DFT results

bare Mo(110), reaction ZnEt2 → ZnEt* + Et* (ZnEt2 = diethylzinc) at a full inhibitor layer of (dimethylamino)trimethylsilane (bound by SiMe3(NMe2) → SiC5H14N* + ½ H2; 2.0 per nm²), less one molecule per cell,, 1.54 nm² cell by rev-vdW-DF2//r²SCAN+rVV10 (remark: not checked against measurements) => ΔE_rxn (separated reactants → adsorbed products) -2.57 eV
polar orthorhombic (Pca21) Hf0.5Zr0.5O2 with Ce on 6.25% of the cation sites, (001) film at +1% biaxial strain, one quasi-random Hf15Zr15Ce2O64 cell, lowest unconstrained path found for polarization reversal in 32 formula units by HSE06 on r²SCAN+rVV10 geometries => calculated E_g (at the transition state) 3.79 eV
gas-phase reaction Si(CH3)3(OCH3) + SiH(OSiH3)3 → Si(CH3)3(Si(OSiH3)3) + CH3OH, second reactant: a molecular model of a hydride; surface modeled: silica by PBE0-D3(BJ)//ωB97X-D3(BJ) (remark: not checked against measurements) => enthalpy of activation at 298 K (singlet pathway, from separated reactants) 250.4 kJ mol⁻¹
gas-phase reaction BMe(OMe)2 → BMe(OMe) + OMe by a collision-limit estimate on CCSD(T)//PBE0-D3(BJ) (remark: not checked against measurements) => maximum possible log10 k∞ at 200 °C, k∞ in s⁻¹ -42.7, maximum possible log10 k∞ at 300 °C, k∞ in s⁻¹ -31.9, maximum possible log10 k∞ at 400 °C, k∞ in s⁻¹ -24.3